Formula & Space group & Functional & Remark & Energy of mixing from MgPt2Ga and CdPt2Ga in the I4/mmm structure [meV/atom] \\
\hline
ordered Mg0.5Cd0.5Pt2Ga & Cmmm & DFT-HSE06 & doubtful: it includes the strain energy of another functional's geometry & 4.204 \\